Simulation summary

compound; case; functional; remark; ΔE_seg of the lowest-energy segregation site vs. the most stable bulk Cu site (negative = favourable) [eV]
Mn at the Σ17 (410)[001] symmetric tilt grain boundary in fcc Cu; GB solute coverage = 1.26 atoms nm⁻²; r2SCAN; this method missed its lab check; -0.58